Computed values

formula	symmetry	case	functional	remark	result	expt.
monoclinic SnGeSi₂O₈	P2	Fe incorporated on the Sn sublattice (Fe_Sn), 1 of 4 replaced	DD-RSH-CAM	doubtful	theoretical maximum gap around the Fermi energy 4.175 eV	-
orthorhombic RhLaCa₂	Cmcm	(110) face, slab thickness = 7.5 Å	HSE06	-	theoretical electronic band gap 0.00 eV	-
Co2NiCuAl4	P4mm	-	r2SCAN	-	average DOS within approximately ±0.4 eV of the Fermi level 0.338 states/eV per atom; spin polarisation in the vicinity of the Fermi level 19.64 %; maximum local spin moment 0.566 Bohr magnetons	-
trigonal CrRbSe₂	P-3m1	-	r2SCAN	doubtful	theoretical electronic band gap 1.11 eV	-
tetragonal Al₃GaZn₄La₂	P-4m2	neutral Ga on the Zn site (Ga_Zn) (site 3 of 3), supercell size: 30 atoms	r2SCAN	-	average DOS within approximately ±0.4 eV of the Fermi level 0.272 states/eV per atom	-
hexagonal Ir₃Mo	P6₃/mmc	Rh incorporated on the Mo sublattice (Rh_Mo), 1 of 6 replaced	HSE06	-	average DOS within approximately ±0.4 eV of the Fermi level 0.566 states/eV per atom	-
Na2SO3	P-3	neutral Na vacancy (site 3 of 3), 36-atom cell	mBEEF	-	theoretical maximum gap around the Fermi energy 4.814 eV; theoretical highest occupied to lowest unoccupied eigenvalue gap 0.819 eV	-
monoclinic Ga₂FeY₈	C2/m	(110) face, slab thickness = 9.5 Å	LDA	-	workfunction 3.32 eV	-
M-yttrium orthoniobate	-	Sr incorporated on the Nb sublattice (Sr_Nb), 1 of 4 replaced	HSE06	-	theoretical maximum gap around the Fermi energy 2.243 eV; theoretical highest occupied to lowest unoccupied eigenvalue gap 0.293 eV; net spin magnetization integrated over the cell 3 Bohr magnetons; maximum local spin moment 0.636 Bohr magnetons	undoped YNbO4 (C2/c): optical gap 4.4 eV (luminescence excitation spectrum)
hexagonal Sb₂Te	-	Mn incorporated on the Sb sublattice (Mn_Sb) (site 3 of 3), 1 of 24 replaced	r2SCAN+rVV10	-	average DOS within approximately ±0.4 eV of the Fermi level 0.203 states/eV per atom; spin polarisation in the vicinity of the Fermi level 24.00 %; net spin magnetization integrated over the cell 4.592 Bohr magnetons; maximum local spin moment 4.371 Bohr magnetons	-
triclinic GaIn₅P₂Sb₄	P1	Cd incorporated on the In sublattice (Cd_In) (site 3 of 5), 1 of 10 replaced	r2SCAN	-	length of lattice vector a 4.382 angstrom; unit cell dimension b 7.669 angstrom; unit-cell edge length c 11.79 angstrom; ⟨d_NN⟩ (dopant site, 4-fold coordination) 2.713 angstrom; change in cell volume per atom -0.621 %	-
orthorhombic iron disilicide	-	Br incorporated on the Fe sublattice (Br_Fe) (site 2 of 2), 1 of 16 replaced	r2SCAN	-	length of lattice vector a 10.06 angstrom; unit cell dimension b 7.770 angstrom; unit-cell edge length c 7.825 angstrom; ⟨d_NN⟩ (dopant site, 8-fold coordination) 2.697 angstrom; change in cell volume per atom 4.326 %	-